Relaxed structures from a DFT study of S on Te's site at the Te core of the 30° Shockley partial in ZnTe (F-43m)

They can include metastable forms and reference structures, such as a clean host or a free molecule. Learned potentials proposed many of the starting structures, and made any amorphous part.

The defect in the dipole's cell (STe287Zn288), relaxed in r2SCAN:
576
Lattice="23.1802 -21.2111 1.0321 21.8721 21.2111 -1.1864 0 0 17.2967" pbc="T T T"
Zn 14.389 10.984 -0.455
Zn 29.398 11.095 -0.513
Te 29.414 13.721 -0.47
Te 16.902 6.543 -0.395
Zn 19.396 7.448 -0.351
Zn 26.923 7.539 -0.404
Te 19.403 10.109 -0.38
Te 26.914 10.175 -0.421
Zn 21.9 11.011 -0.371
Te 14.42 13.656 -0.443
Zn 16.933 14.529 -0.363
Zn 24.427 14.568 -0.373
Zn 24.505 3.983 -0.263
Te 24.449 6.625 -0.345
Te 21.927 13.662 -0.346
Te 24.479 17.213 -0.299
Zn 19.515 18.089 -0.257
Zn 22.224 0.438 -0.06
Zn 29.671 0.513 -0.065
Te 19.766 -0.46 -0.035
Te 27.242 -0.446 -0.047
Te 24.945 -3.971 0.131
Zn 19.905 -3.101 0.13
S 12.419 -0.679 0.054
Zn 14.501 0.258 0.057
Te 17.439 -3.988 0.209
Zn 27.434 -3.098 0.156
Te 32.587 -3.912 0.281
Te 15.023 -7.527 0.388
Zn 32.569 -6.609 0.372
Zn 12.501 -2.923 0.467
Zn 10.046 -6.597 0.619
Te 10.053 -3.979 0.712
Te 40.173 -4.021 0.747
Zn 35.127 -3.14 0.653
Zn 5.114 -3.088 0.832
Te 42.829 -0.463 0.908
Te 5.218 -0.437 0.935
Te 35.364 -0.449 0.951
Zn 10.547 0.247 1.034
Zn 40.369 0.45 0.963
Zn 2.763 0.463 1.024
Te 40.553 3.093 1.182
Zn 5.517 3.983 1.261
Zn 35.691 4.105 1.337
Te 10.63 2.953 1.394
Te 35.676 6.713 1.415
Zn 33.173 0.738 1.546
Zn 8.104 7.476 1.454
Te 33.181 3.296 1.603
Zn 30.65 7.598 1.619
Te 30.651 10.216 1.633
Zn 13.145 3.839 1.693
Te 13.131 6.53 1.655
Zn 15.633 7.425 1.75
Te 15.644 10.098 1.716
Zn 25.654 11.048 1.748
Zn 28.166 14.597 1.707
Zn 28.22 4.028 1.827
Te 20.689 6.6 1.819
Te 28.189 6.659 1.753
Zn 23.174 7.497 1.813
Te 23.164 10.143 1.788
Zn 18.146 10.988 1.777
Te 18.179 13.649 1.799
Te 25.67 13.688 1.778
Zn 20.684 14.544 1.82
Te 18.263 3.055 1.871
Te 25.777 3.093 1.909
Zn 20.742 3.949 1.9
Te 20.743 17.197 1.895
Zn 23.254 18.107 1.876
Te 23.503 -0.449 2.117
Te 30.972 -0.434 2.124
Zn 18.45 0.409 2.089
Zn 25.962 0.455 2.094
Te 16 -0.48 2.176
Te 26.159 -18.099 2.272
Zn 21.188 -17.209 2.31
Te 21.183 -3.977 2.3
Te 28.738 -3.961 2.343
Zn 23.66 -3.094 2.277
Te 21.252 -14.566 2.392
Te 28.752 -14.569 2.387
Zn 23.758 -13.676 2.367
Te 23.778 -11.025 2.398
Zn 18.788 -10.137 2.446
Zn 26.281 -10.148 2.41
Te 18.76 -7.504 2.435
Te 26.274 -7.491 2.384
Zn 21.245 -6.619 2.377
Zn 28.777 -6.629 2.43
Zn 16.163 -3.107 2.373
Zn 31.246 -3.113 2.392
Zn 16.311 -13.647 2.487
Te 31.3 -11.059 2.492
Te 16.296 -11.025 2.53
Zn 33.81 -10.194 2.603
Te 33.827 -7.508 2.558
Zn 13.769 -6.633 2.55
Te 13.72 -4.028 2.554
Zn 11.281 -10.127 2.697
Zn 36.348 -6.675 2.745
Te 11.275 -7.512 2.755
Te 36.4 -3.999 2.818
Zn 8.826 -3.069 2.902
Zn 38.938 -3.132 2.913
Te 6.325 -3.984 2.976
Te 39.097 -0.467 3.109
Te 8.93 -0.445 3.06
Zn 6.492 0.451 3.093
Zn 36.669 0.508 3.137
Zn 44.091 0.452 3.08
Te 1.503 -0.447 3.176
Te 6.76 3.097 3.421
Zn 39.357 4.014 3.36
Te 36.849 3.128 3.471
Zn 9.345 3.867 3.534
Te 9.351 6.559 3.615
Zn 34.426 7.59 3.599
Zn 31.883 4.139 3.785
Te 31.922 6.741 3.765
Zn 11.866 7.425 3.793
Te 11.88 10.111 3.75
Zn 29.391 11.081 3.811
Te 14.486 3.005 3.916
Te 16.922 6.58 3.93
Zn 26.92 7.534 3.919
Te 19.411 10.124 3.944
Te 26.908 10.168 3.902
Zn 14.388 10.982 3.868
Te 14.419 13.655 3.88
Te 29.397 13.704 3.854
Te 29.487 3.131 3.995
Zn 16.963 3.919 4.011
Te 24.446 6.623 3.978
Zn 19.416 7.469 3.974
Zn 21.907 11.019 3.953
Te 21.929 13.668 3.977
Zn 16.933 14.528 3.961
Zn 24.429 14.572 3.95
Te 24.476 17.216 4.025
Te 22.036 3.079 4.079
Zn 24.503 3.981 4.06
Zn 19.514 18.089 4.066
Te 12.392 -0.604 4.156
Te 19.755 -0.456 4.271
Te 27.241 -0.446 4.277
Zn 22.216 0.437 4.256
Zn 29.67 0.513 4.258
Zn 24.923 -17.21 4.44
Zn 14.753 0.357 4.38
Te 22.406 -18.11 4.461
Te 24.995 -14.559 4.524
Zn 27.511 -13.683 4.547
Te 22.508 -7.498 4.542
Zn 25.001 -6.622 4.537
Te 17.441 -3.99 4.532
Te 24.944 -3.97 4.455
Zn 19.905 -3.095 4.452
Zn 27.433 -3.098 4.48
Te 17.524 -14.563 4.633
Zn 20.024 -13.67 4.565
Te 20.03 -11.03 4.601
Te 27.537 -11.022 4.575
Zn 30.052 -10.162 4.641
Zn 22.527 -10.145 4.562
Te 30.06 -7.487 4.607
Zn 17.498 -6.62 4.601
Te 32.587 -3.911 4.606
Zn 15.044 -10.144 4.704
Te 15.02 -7.526 4.704
Zn 32.569 -6.609 4.696
Te 12.54 -11.005 4.839
Zn 12.513 -3.098 4.773
Zn 10.025 -6.625 4.942
Te 10.025 -4.014 5.033
Zn 35.127 -3.139 4.977
Te 40.173 -4.021 5.071
Zn 5.11 -3.083 5.156
Te 42.829 -0.462 5.231
Te 5.217 -0.433 5.255
Te 35.365 -0.448 5.276
Zn 2.761 0.462 5.347
Zn 40.369 0.451 5.287
Zn 10.311 0.341 5.365
Te 40.552 3.094 5.507
Zn 5.513 3.987 5.582
Te 10.596 3.011 5.731
Zn 35.691 4.105 5.662
Te 35.676 6.713 5.739
Zn 8.106 7.47 5.766
Zn 33.172 0.737 5.871
Te 33.18 3.295 5.927
Zn 30.65 7.596 5.943
Zn 13.147 3.832 6.016
Te 13.129 6.53 5.98
Te 15.644 10.102 6.042
Te 30.651 10.212 5.958
Zn 28.161 14.596 6.032
Te 20.695 6.606 6.145
Te 28.189 6.657 6.077
Zn 15.63 7.43 6.076
Zn 23.18 7.501 6.139
Te 23.165 10.146 6.113
Zn 18.146 10.991 6.102
Zn 25.654 11.049 6.073
Te 18.179 13.651 6.123
Te 25.667 13.688 6.103
Zn 20.685 14.546 6.145
Te 18.28 3.063 6.199
Te 25.776 3.093 6.233
Zn 20.755 3.956 6.228
Zn 28.219 4.027 6.151
Te 20.742 17.198 6.219
Zn 23.252 18.109 6.201
Te 23.499 -0.448 6.437
Te 30.971 -0.434 6.448
Zn 18.501 0.417 6.431
Zn 25.959 0.455 6.416
Te 16.062 -0.473 6.539
Te 26.156 -18.099 6.595
Zn 21.187 -17.209 6.634
Te 21.181 -3.975 6.623
Zn 23.659 -3.092 6.601
Te 21.251 -14.565 6.717
Te 28.752 -14.566 6.708
Zn 23.757 -13.675 6.691
Te 23.777 -11.024 6.723
Zn 26.28 -10.148 6.733
Te 26.273 -7.49 6.708
Zn 21.243 -6.618 6.701
Te 28.737 -3.96 6.667
Zn 16.17 -3.108 6.692
Zn 31.245 -3.113 6.716
Zn 16.311 -13.647 6.811
Te 31.301 -11.062 6.811
Zn 18.788 -10.137 6.77
Te 18.758 -7.503 6.759
Zn 28.776 -6.628 6.753
Te 16.295 -11.025 6.854
Zn 33.81 -10.194 6.925
Te 33.828 -7.507 6.882
Zn 13.777 -6.653 6.883
Te 13.735 -4.052 6.9
Zn 11.281 -10.131 7.021
Te 11.275 -7.516 7.077
Zn 36.349 -6.675 7.068
Te 36.401 -3.999 7.142
Zn 8.824 -3.076 7.222
Zn 38.939 -3.132 7.238
Te 6.32 -3.985 7.299
Te 8.888 -0.45 7.434
Te 39.1 -0.467 7.434
Zn 6.462 0.455 7.433
Zn 44.09 0.452 7.404
Te 1.501 -0.446 7.501
Zn 36.671 0.508 7.462
Te 6.748 3.103 7.747
Zn 39.357 4.017 7.685
Te 36.849 3.129 7.796
Zn 9.323 3.904 7.869
Te 9.345 6.584 7.946
Zn 34.426 7.588 7.924
Zn 31.882 4.137 8.109
Te 31.921 6.739 8.089
Zn 11.867 7.431 8.116
Te 11.881 10.117 8.075
Zn 29.391 11.081 8.135
Te 14.485 3.006 8.24
Zn 26.923 7.535 8.244
Te 26.909 10.168 8.227
Zn 14.389 10.987 8.193
Te 14.421 13.658 8.205
Te 29.397 13.704 8.177
Te 29.485 3.13 8.32
Zn 16.964 3.919 8.332
Te 16.922 6.581 8.254
Te 24.449 6.625 8.303
Zn 19.416 7.47 8.298
Te 19.41 10.125 8.268
Zn 21.907 11.019 8.277
Te 21.928 13.669 8.302
Zn 16.935 14.531 8.286
Zn 24.427 14.572 8.275
Te 24.474 17.216 8.35
Te 22.043 3.081 8.407
Zn 24.508 3.983 8.386
Zn 19.517 18.09 8.392
Te 12.39 -0.61 8.467
Te 19.78 -0.455 8.614
Te 27.236 -0.446 8.602
Zn 22.236 0.44 8.589
Zn 29.666 0.512 8.583
Zn 14.744 0.361 8.711
Te 22.405 -18.109 8.784
Zn 24.921 -17.209 8.763
Te 24.995 -14.558 8.847
Te 24.942 -3.969 8.779
Zn 19.91 -3.096 8.779
Zn 27.432 -3.098 8.804
Zn 20.024 -13.67 8.89
Zn 27.511 -13.681 8.87
Te 20.029 -11.029 8.926
Te 27.538 -11.021 8.898
Zn 22.526 -10.144 8.887
Te 22.506 -7.497 8.867
Te 30.06 -7.487 8.93
Zn 17.499 -6.62 8.927
Zn 24.999 -6.622 8.862
Te 17.444 -3.989 8.859
Te 32.587 -3.911 8.929
Te 17.522 -14.56 8.96
Zn 15.046 -10.152 9.033
Zn 30.053 -10.162 8.961
Te 15.025 -7.536 9.038
Zn 32.57 -6.609 9.02
Zn 12.509 -3.096 9.107
Te 12.54 -11.008 9.163
Zn 10.026 -6.628 9.264
Zn 35.128 -3.14 9.301
Te 10.024 -4.016 9.355
Te 40.175 -4.019 9.396
Zn 5.106 -3.084 9.48
Te 42.836 -0.461 9.559
Te 5.199 -0.433 9.593
Te 35.365 -0.448 9.599
Zn 40.373 0.45 9.612
Zn 10.343 0.353 9.712
Zn 2.747 0.464 9.679
Te 40.555 3.094 9.831
Zn 5.504 3.991 9.907
Te 10.593 3.023 10.05
Zn 35.691 4.106 9.987
Te 35.676 6.714 10.064
Zn 8.098 7.486 10.096
Zn 33.172 0.738 10.195
Te 33.18 3.296 10.252
Zn 13.145 3.838 10.339
Te 13.129 6.534 10.303
Zn 30.65 7.595 10.268
Te 30.651 10.212 10.282
Te 28.189 6.657 10.402
Zn 15.631 7.432 10.399
Te 15.644 10.104 10.366
Te 23.165 10.146 10.438
Zn 18.147 10.992 10.427
Zn 25.654 11.049 10.397
Te 18.18 13.652 10.448
Te 25.668 13.688 10.427
Zn 28.162 14.597 10.355
Te 18.278 3.064 10.523
Zn 28.22 4.027 10.477
Te 20.695 6.606 10.469
Zn 23.18 7.501 10.463
Zn 20.686 14.547 10.471
Te 20.745 17.199 10.545
Zn 23.256 18.109 10.529
Te 25.776 3.092 10.56
Zn 20.754 3.957 10.552
Zn 25.959 0.455 10.746
Te 23.5 -0.447 10.775
Te 30.971 -0.434 10.771
Zn 18.502 0.418 10.759
Te 26.15 -18.097 10.92
Zn 23.659 -3.092 10.928
Te 16.062 -0.472 10.864
Zn 21.189 -17.209 10.959
Te 21.253 -14.565 11.041
Te 28.749 -14.562 11.034
Zn 23.76 -13.676 11.016
Te 23.779 -11.026 11.046
Te 26.274 -7.491 11.031
Zn 21.242 -6.617 11.028
Te 21.181 -3.974 10.952
Te 28.738 -3.961 10.991
Zn 16.171 -3.107 11.018
Zn 31.245 -3.113 11.04
Zn 16.31 -13.643 11.139
Te 31.299 -11.051 11.138
Zn 18.786 -10.135 11.096
Zn 26.282 -10.149 11.057
Te 18.757 -7.501 11.088
Zn 28.777 -6.63 11.077
Te 16.293 -11.019 11.189
Te 33.828 -7.506 11.206
Zn 13.777 -6.653 11.21
Te 13.736 -4.051 11.228
Zn 33.811 -10.191 11.25
Zn 11.281 -10.133 11.345
Te 11.276 -7.518 11.399
Zn 36.349 -6.674 11.394
Te 36.401 -3.998 11.466
Zn 8.825 -3.078 11.545
Te 6.321 -3.983 11.622
Zn 38.939 -3.132 11.562
Zn 44.097 0.451 11.736
Te 39.098 -0.467 11.757
Te 1.511 -0.446 11.841
Te 8.889 -0.449 11.758
Zn 6.461 0.457 11.759
Zn 36.67 0.508 11.785
Zn 39.358 4.014 12.008
Te 6.746 3.105 12.068
Te 36.85 3.129 12.12
Zn 9.316 3.914 12.185
Zn 34.427 7.592 12.249
Te 9.342 6.592 12.269
Zn 31.883 4.14 12.434
Te 31.923 6.743 12.414
Zn 11.867 7.431 12.441
Te 11.881 10.117 12.4
Zn 14.389 10.984 12.519
Zn 29.391 11.08 12.459
Te 14.42 13.656 12.53
Te 29.396 13.703 12.501
Te 14.48 3.007 12.564
Te 29.487 3.131 12.644
Te 16.921 6.581 12.578
Te 24.446 6.623 12.629
Zn 19.414 7.469 12.622
Zn 26.92 7.534 12.569
Te 19.411 10.125 12.593
Te 26.908 10.168 12.551
Zn 21.907 11.02 12.602
Te 21.931 13.669 12.627
Zn 16.934 14.529 12.611
Zn 24.432 14.573 12.601
Te 22.036 3.079 12.734
Zn 16.959 3.919 12.654
Zn 24.503 3.981 12.712
Te 24.483 17.218 12.676
Zn 19.515 18.089 12.717
Te 12.395 -0.605 12.82
Te 27.242 -0.446 12.927
Zn 22.216 0.437 12.922
Zn 29.671 0.513 12.907
Te 19.753 -0.454 12.957
Zn 14.751 0.363 13.034
Te 22.407 -18.11 13.111
Zn 24.924 -17.21 13.092
Te 24.945 -3.97 13.104
Zn 19.906 -3.094 13.107
Zn 27.434 -3.098 13.128
Te 24.996 -14.559 13.173
Zn 20.025 -13.67 13.213
Zn 27.512 -13.683 13.199
Te 20.031 -11.03 13.249
Te 27.538 -11.022 13.225
Zn 22.528 -10.145 13.21
Te 22.509 -7.499 13.19
Zn 25.002 -6.622 13.185
Te 17.441 -3.987 13.186
Te 17.525 -14.563 13.282
Zn 30.053 -10.162 13.292
Te 30.06 -7.486 13.256
Zn 17.495 -6.618 13.255
Zn 32.569 -6.608 13.345
Te 32.587 -3.911 13.253
Zn 15.041 -10.133 13.365
Te 15.013 -7.512 13.381
Zn 12.507 -3.095 13.429
Te 12.539 -11.002 13.49
Zn 10.025 -6.633 13.584
Zn 35.127 -3.139 13.625
Te 10.026 -4.023 13.673
Te 40.174 -4.021 13.721
Zn 5.117 -3.081 13.807
Te 42.83 -0.463 13.882
Te 5.24 -0.431 13.942
Te 35.365 -0.448 13.923
Zn 40.369 0.45 13.936
Zn 10.327 0.365 14.009
Zn 2.779 0.461 14.015
Te 40.554 3.093 14.155
Zn 5.516 3.985 14.239
Zn 35.691 4.106 14.31
Te 10.583 3.028 14.362
Te 35.677 6.714 14.388
Zn 8.104 7.475 14.431
Zn 33.173 0.738 14.519
Te 33.181 3.296 14.576
Te 13.126 6.527 14.628
Zn 30.651 7.6 14.593
Te 30.653 10.218 14.607
Zn 13.133 3.829 14.664
Te 28.19 6.659 14.726
Zn 15.628 7.424 14.726
Te 15.643 10.097 14.691
Zn 25.654 11.049 14.722
Zn 28.169 14.599 14.681
Te 18.263 3.056 14.847
Zn 28.22 4.029 14.8
Te 20.689 6.6 14.794
Zn 23.175 7.498 14.788
Te 23.164 10.144 14.762
Zn 18.145 10.987 14.752
Te 18.179 13.649 14.773
Te 25.672 13.689 14.752
Zn 20.685 14.544 14.795
Te 25.777 3.093 14.883
Zn 20.743 3.95 14.879
Te 20.744 17.196 14.869
Zn 23.255 18.106 14.851
Te 23.504 -0.449 15.093
Te 30.973 -0.434 15.096
Zn 18.448 0.412 15.106
Zn 25.962 0.455 15.067
Te 26.159 -18.099 15.247
Te 15.994 -0.475 15.224
Zn 21.188 -17.209 15.283
Zn 23.758 -13.676 15.34
Zn 21.245 -6.619 15.35
Te 21.183 -3.978 15.274
Te 28.739 -3.961 15.316
Zn 16.163 -3.104 15.338
Zn 23.66 -3.094 15.251
Te 21.253 -14.566 15.365
Te 28.753 -14.568 15.363
Te 23.778 -11.025 15.371
Zn 18.789 -10.137 15.419
Zn 26.282 -10.148 15.382
Te 18.76 -7.503 15.409
Te 26.274 -7.491 15.356
Zn 28.777 -6.629 15.402
Zn 31.246 -3.113 15.364
Zn 16.312 -13.647 15.459
Te 31.301 -11.059 15.466
Te 16.297 -11.025 15.505
Te 33.827 -7.507 15.531
Zn 33.81 -10.193 15.575
Zn 13.76 -6.604 15.555
Te 13.711 -3.992 15.583
Zn 11.283 -10.124 15.672
Te 11.274 -7.507 15.727
Zn 36.348 -6.674 15.717
Te 36.4 -3.998 15.79
Te 6.334 -3.981 15.948
Zn 8.842 -3.083 15.867
Zn 38.938 -3.132 15.886
Te 8.995 -0.463 16.107
Te 39.097 -0.467 16.081
Zn 6.55 0.443 16.107
Zn 36.669 0.508 16.109
Zn 44.09 0.452 16.054
Te 1.501 -0.448 16.154
Zn 39.357 4.014 16.333
Te 6.768 3.097 16.398
Te 36.849 3.128 16.444
Zn 9.344 3.886 16.534
Te 9.351 6.571 16.603
Zn 34.427 7.591 16.572
Te 31.922 6.742 16.738
Te 11.881 10.115 16.724
Zn 31.883 4.14 16.758
Zn 11.868 7.429 16.766
Te 14.427 2.936 16.886
Te 29.487 3.131 16.968
Zn 16.917 3.866 16.979
Te 22.038 3.079 17.055
Te 22.407 -18.11 17.434
Zn 24.924 -17.21 17.415
Te 24.995 -14.559 17.497
Zn 20.025 -13.671 17.537
Zn 27.511 -13.683 17.523
Te 27.538 -11.022 17.549
Zn 22.528 -10.145 17.535
Te 22.509 -7.499 17.514
Zn 25.002 -6.623 17.51
Te 17.524 -14.563 17.606
Te 20.031 -11.03 17.573
Zn 30.052 -10.162 17.615
Te 30.06 -7.487 17.58
Zn 17.5 -6.617 17.575
Zn 15.044 -10.145 17.679
Te 12.54 -11.004 17.812
